Simulation summary

Task: estimate the r²SCAN+rVV10 result for PCl3 adsorbed on amorphous HfO2 film surface with an areal OH density of 6.7/nm² (surface cell area 1.19 nm²) (remark: one patch of a glass that a learned potential made).
Answer: d(Cl_ads–Hf_surf), shortest 3.19 Å, percentage elongation of the most stretched P-Cl bond of the adsorbate 3 % and sum of the Bader net atomic charges over the adsorbed molecule -0.04 e

Task: estimate the r²SCAN+rVV10//rev-vdW-DF2 result for cyclic CH2CH2CH2CH2CH adsorbed on Si-terminated Mo3Si(110) (remark: the same calculation in rev-vdW-DF2 missed its lab check).
Answer: formation energy with CH4(g) and H2(g) as reference states 3.66 eV

Task: estimate the r2SCAN result for Si diffusing by the vacancy mechanism in dimolybdenum nitride (Mo2N) (I41/amd) (occupying the Mo lattice site, associated with a missing Mo atom) (remark: this method missed its lab check; the host's order may not be its lowest; the perfect host can distort, which makes this less sure; may not be converged with the cell's size).
Answer: activation energy of diffusion at a fixed vacancy concentration 2.23 eV

Q: What does HSE06-D3(BJ)//r²SCAN+rVV10 give for the reaction InCl3(CO)2* + 3 H* (on O) → In vacancy holding 3 H + InCl3(CO)2(g) at a top In atom (originally bonded to 5 O) on clean In2O3(111), bixbyite (D5_3) structure (1.78 nm² supercell) (remark: not checked against measurements; a state may be metastable)?
A: The energy required for desorption of the etch product is 2.56 eV.